DFT results

| Formula | System | Functional | Remark | Result |
|---|---|---|---|---|
| O-vacancy defect near the SiO<sub>2</sub>/Si<sub>0.25</sub>Ge<sub>0.75</sub>(001) interface, Si<sub>0.25</sub>Ge<sub>0.75</sub> strain-free | 0.1 Å into the Si0.25Ge0.75 from interface 1, total charge 0, reaction: Si-Si + H2 → Si-H + H-Si | DFT-HSE06 | one path at one site in one model; may include a change elsewhere in the stack; not checked against measurements | E<sub>TS</sub> − E(site⁰) − E(H<sub>2</sub>, gas) 2.39 eV; ΔE<sub>FS</sub> vs. neutral site + H<sub>2</sub>(g) 0.30 eV |
| near-interface oxygen vacancy in the a-Al<sub>2</sub>O<sub>3</sub>/ZnO(11-20) stack | 2.3 Å into the ZnO from interface 1, total charge 0, reaction: the O vacancy + H2 → 2 H on its cations | DFT-r2SCAN | one path at one site in one model; more than one step, with one saddle converged; not checked against measurements | E<sub>TS</sub> − E(site⁰) − E(H<sub>2</sub>, gas) 1.95 eV |
| intact Al–O bond close to the Al<sub>2</sub>O<sub>3</sub>/InAs(001) interface with In termination | 2.4 Å into the amorphous Al2O3 from interface 1, the upper cation-terminated (001) face of InAs against Al2O3, total charge 0, reaction: among the atoms of Al-O + H2, a step that breaks O-Al, O-Al, Al-O, Al-O, Al-O, Al-O and H-H and forms In-H, Al-O, Al-O, O-Al and O-H | DFT-r2SCAN | one path at one site in one model; a more direct path may be much lower; HSE06 and r2SCAN have different tops; not checked against measurements | E<sub>TS</sub> − E(site⁰) − E(H<sub>2</sub>, gas) 1.47 eV |
| O-vacancy defect near the SiO<sub>2</sub>/Si<sub>0.5</sub>Ge<sub>0.5</sub>(001) interface, Si<sub>0.5</sub>Ge<sub>0.5</sub> strain-free | 0.1 Å into the Si0.5Ge0.5 from interface 1, total charge 0, reaction: Si-Si + H2 → Si-H + H-Si | DFT-r2SCAN | one path at one site in one model; not checked against measurements | E<sub>TS</sub> − E(site⁰) − E(H<sub>2</sub>, gas) 2.20 eV; ΔE<sub>FS</sub> vs. neutral site + H<sub>2</sub>(g) 0.47 eV |